Computed values

r2SCAN + spin-orbit coupling run on BaTa2O6 in P-31m, conduction electrons (remark: The electrons are so heavy that they may hop rather than move in bands, which the calculation assumes) finished: thermopower at 600 K for a doping level of 1e+18 cm⁻³ = -883 uV/K, thermopower at 600 K for a doping level of 1e+19 cm⁻³ = -684 uV/K, thermopower at 600 K for a doping level of 1e+20 cm⁻³ = -486 uV/K, thermopower at 600 K for a doping level of 1e+21 cm⁻³ = -287 uV/K
HSE06 + spin-orbit coupling run on InTaO4 in Cmmm, conduction electrons finished: thermopower at 600 K for a doping level of 1e+18 cm⁻³ = -561 uV/K, thermopower at 600 K for a doping level of 1e+19 cm⁻³ = -365 uV/K, thermopower at 600 K for a doping level of 1e+20 cm⁻³ = -183 uV/K, thermopower at 600 K for a doping level of 1e+21 cm⁻³ = -79 uV/K
HSE06 + spin-orbit coupling run on ordered SrTe0.5S0.5 in R-3m, valence-band holes finished: thermopower at 600 K for a doping level of 1e+18 cm⁻³ = 511 uV/K, thermopower at 600 K for a doping level of 1e+19 cm⁻³ = 316 uV/K, thermopower at 600 K for a doping level of 1e+20 cm⁻³ = 148 uV/K, thermopower at 600 K for a doping level of 1e+21 cm⁻³ = 60 uV/K
hybrid DFT (HSE06) run on ErAgSn in P6_3mc, valence-band holes finished: thermopower at 600 K for a doping level of 1e+18 cm⁻³ = -20 uV/K, thermopower at 600 K for a doping level of 1e+19 cm⁻³ = -20 uV/K, thermopower at 600 K for a doping level of 1e+20 cm⁻³ = -19 uV/K, thermopower at 600 K for a doping level of 1e+21 cm⁻³ = 10 uV/K
HSE06 + spin-orbit coupling run on CuPtGaO4 in Imma, conduction electrons finished: thermopower at 600 K for a doping level of 1e+18 cm⁻³ = -529 uV/K, thermopower at 600 K for a doping level of 1e+19 cm⁻³ = -334 uV/K, thermopower at 600 K for a doping level of 1e+20 cm⁻³ = -167 uV/K, thermopower at 600 K for a doping level of 1e+21 cm⁻³ = -103 uV/K
r2SCAN + spin-orbit coupling run on Hg2Cd3SeS4 in I-4m2, conduction electrons (remark: The undoped crystal's own electrons and holes change the coefficient by 10 μV/K or more up to 10¹⁸ per cm³ at 900 K, and the second set's often at heavier doping and lower temperature too. Those values hang on the gap, and on giving electrons and holes the same relaxation time. r2SCAN usually makes a gap too narrow. HSE06 gives these bands a gap of 0.99 eV) finished: thermopower at 600 K for a doping level of 1e+18 cm⁻³ = -277 uV/K, thermopower at 600 K for a doping level of 1e+19 cm⁻³ = -120 uV/K
HSE06 + spin-orbit coupling run on CaFe2O4-type SrSc2O4, valence-band holes finished: thermopower at 600 K for a doping level of 1e+18 cm⁻³ = 753 uV/K, thermopower at 600 K for a doping level of 1e+19 cm⁻³ = 555 uV/K, thermopower at 600 K for a doping level of 1e+20 cm⁻³ = 358 uV/K, thermopower at 600 K for a doping level of 1e+21 cm⁻³ = 169 uV/K
HSE06 + spin-orbit coupling run on ZnIr2Se4 in Fd-3m, valence-band holes finished: thermopower at 600 K for a doping level of 1e+18 cm⁻³ = 766 uV/K, thermopower at 600 K for a doping level of 1e+19 cm⁻³ = 568 uV/K, thermopower at 600 K for a doping level of 1e+20 cm⁻³ = 370 uV/K, thermopower at 600 K for a doping level of 1e+21 cm⁻³ = 176 uV/K
r2SCAN + spin-orbit coupling run on Cu(NH3)2Br in C2/c, conduction electrons finished: thermopower at 600 K for a doping level of 1e+18 cm⁻³ = -497 uV/K, thermopower at 600 K for a doping level of 1e+19 cm⁻³ = -301 uV/K, thermopower at 600 K for a doping level of 1e+20 cm⁻³ = -126 uV/K
HSE06 + spin-orbit coupling run on ZrMoO5 in C2/c, conduction electrons finished: thermopower at 600 K for a doping level of 1e+18 cm⁻³ = -640 uV/K, thermopower at 600 K for a doping level of 1e+19 cm⁻³ = -443 uV/K, thermopower at 600 K for a doping level of 1e+20 cm⁻³ = -253 uV/K, thermopower at 600 K for a doping level of 1e+21 cm⁻³ = -103 uV/K
r2SCAN + spin-orbit coupling run on ordered Hg0.5Zn0.5S in P-4m2, valence-band holes (remark: The undoped crystal's own electrons and holes change the coefficient by 10 μV/K or more up to 10¹⁸ per cm³ at 900 K, and the second set's often at heavier doping and lower temperature too. Those values hang on the gap, and on giving electrons and holes the same relaxation time. r2SCAN usually makes a gap too narrow. HSE06 gives these bands a gap of 1.54 eV) finished: thermopower at 600 K for a doping level of 1e+18 cm⁻³ = 627 uV/K, thermopower at 600 K for a doping level of 1e+19 cm⁻³ = 429 uV/K, thermopower at 600 K for a doping level of 1e+20 cm⁻³ = 240 uV/K, thermopower at 600 K for a doping level of 1e+21 cm⁻³ = 104 uV/K
r2SCAN + spin-orbit coupling run on BiP5 in P2_1/m, valence-band holes (remark: The undoped crystal's own electrons and holes change the coefficient by 10 μV/K or more up to 10²⁰ per cm³ at 300 K, up to 10²⁰ at 600 K and up to 10²⁰ at 900 K, and the second set's often at heavier doping and lower temperature too. Those values, of which some even have their sign reversed, hang on the overlap, and on giving electrons and holes the same relaxation time. r2SCAN can close a real gap. HSE06 gives these bands no gap) finished: thermopower at 600 K for a doping level of 1e+18 cm⁻³ = -8 uV/K, thermopower at 600 K for a doping level of 1e+19 cm⁻³ = -7 uV/K, thermopower at 600 K for a doping level of 1e+20 cm⁻³ = 11 uV/K, thermopower at 600 K for a doping level of 1e+21 cm⁻³ = 38 uV/K
HSE06 + spin-orbit coupling run on Ag2ZrTe3 in C2/m, electrons finished: thermopower at 600 K for a doping level of 1e+18 cm⁻³ = -626 uV/K, thermopower at 600 K for a doping level of 1e+19 cm⁻³ = -436 uV/K, thermopower at 600 K for a doping level of 1e+20 cm⁻³ = -237 uV/K, thermopower at 600 K for a doping level of 1e+21 cm⁻³ = -49 uV/K
r2SCAN + spin-orbit coupling run on AgGeSbO5 in C2/c, conduction electrons (remark: The undoped crystal's own electrons and holes change the coefficient by 10 μV/K or more up to 10¹⁸ per cm³ at 900 K, and the second set's often at heavier doping and lower temperature too. Those values hang on the gap, and on giving electrons and holes the same relaxation time. r2SCAN usually makes a gap too narrow. HSE06 gives these bands a gap of 2.05 eV) finished: thermopower at 600 K for a doping level of 1e+18 cm⁻³ = -435 uV/K, thermopower at 600 K for a doping level of 1e+19 cm⁻³ = -242 uV/K, thermopower at 600 K for a doping level of 1e+20 cm⁻³ = -86 uV/K
HSE06 + spin-orbit coupling run on BaIn2 in Imma, conduction electrons finished: thermopower at 600 K for a doping level of 1e+18 cm⁻³ = 2 uV/K, thermopower at 600 K for a doping level of 1e+19 cm⁻³ = 2 uV/K, thermopower at 600 K for a doping level of 1e+20 cm⁻³ = 1 uV/K, thermopower at 600 K for a doping level of 1e+21 cm⁻³ = -9 uV/K
HSE06 + spin-orbit coupling run on Sr2TiO3F2 in P4/nmm, valence-band holes finished: thermopower at 600 K for a doping level of 1e+18 cm⁻³ = 650 uV/K, thermopower at 600 K for a doping level of 1e+19 cm⁻³ = 452 uV/K, thermopower at 600 K for a doping level of 1e+20 cm⁻³ = 254 uV/K, thermopower at 600 K for a doping level of 1e+21 cm⁻³ = 70 uV/K
HSE06 + spin-orbit coupling run on CsLi2(NH2)3 in Cmcm, electrons finished: thermopower at 600 K for a doping level of 1e+18 cm⁻³ = -489 uV/K, thermopower at 600 K for a doping level of 1e+19 cm⁻³ = -294 uV/K, thermopower at 600 K for a doping level of 1e+20 cm⁻³ = -122 uV/K
HSE06 + spin-orbit coupling run on La2GaN3 in C2/c, valence-band holes finished: thermopower at 600 K for a doping level of 1e+18 cm⁻³ = 678 uV/K, thermopower at 600 K for a doping level of 1e+19 cm⁻³ = 480 uV/K, thermopower at 600 K for a doping level of 1e+20 cm⁻³ = 289 uV/K, thermopower at 600 K for a doping level of 1e+21 cm⁻³ = 128 uV/K
r2SCAN + spin-orbit coupling run on Ba3Ga2HfO8 in P-3m1, conduction electrons finished: thermopower at 600 K for a doping level of 1e+18 cm⁻³ = -477 uV/K, thermopower at 600 K for a doping level of 1e+19 cm⁻³ = -282 uV/K, thermopower at 600 K for a doping level of 1e+20 cm⁻³ = -111 uV/K, thermopower at 600 K for a doping level of 1e+21 cm⁻³ = -54 uV/K
HSE06 + spin-orbit coupling run on chalcopyrite In0.5Ga0.5Sb, conduction electrons finished: thermopower at 600 K for a doping level of 1e+18 cm⁻³ = -175 uV/K, thermopower at 600 K for a doping level of 1e+19 cm⁻³ = -123 uV/K
r2SCAN + spin-orbit coupling run on stannite Cu2CdSnSe4 in I-42m, conduction electrons (remark: The undoped crystal's own electrons and holes change the coefficient by 10 μV/K or more up to 10¹⁸ per cm³ at 300 K, up to 10¹⁹ at 600 K and up to 10¹⁹ at 900 K, and the second set's often at heavier doping and lower temperature too. Those values hang on the gap, and on giving electrons and holes the same relaxation time. r2SCAN can close a real gap) finished: thermopower at 600 K for a doping level of 1e+18 cm⁻³ = -58 uV/K, thermopower at 600 K for a doping level of 1e+19 cm⁻³ = -85 uV/K, thermopower at 600 K for a doping level of 1e+20 cm⁻³ = -79 uV/K
r2SCAN + spin-orbit coupling run on KScS2 in R-3m, electrons finished: thermopower at 600 K for a doping level of 1e+18 cm⁻³ = -674 uV/K, thermopower at 600 K for a doping level of 1e+19 cm⁻³ = -476 uV/K, thermopower at 600 K for a doping level of 1e+20 cm⁻³ = -281 uV/K, thermopower at 600 K for a doping level of 1e+21 cm⁻³ = -115 uV/K
HSE06 + spin-orbit coupling run on Li8N2Te in I4_1md, valence-band holes finished: thermopower at 600 K for a doping level of 1e+18 cm⁻³ = 682 uV/K, thermopower at 600 K for a doping level of 1e+19 cm⁻³ = 484 uV/K, thermopower at 600 K for a doping level of 1e+20 cm⁻³ = 290 uV/K, thermopower at 600 K for a doping level of 1e+21 cm⁻³ = 125 uV/K
HSE06 + spin-orbit coupling run on SbTeI in C2/m, electrons finished: thermopower at 600 K for a doping level of 1e+18 cm⁻³ = -488 uV/K, thermopower at 600 K for a doping level of 1e+19 cm⁻³ = -292 uV/K, thermopower at 600 K for a doping level of 1e+20 cm⁻³ = -124 uV/K, thermopower at 600 K for a doping level of 1e+21 cm⁻³ = -40 uV/K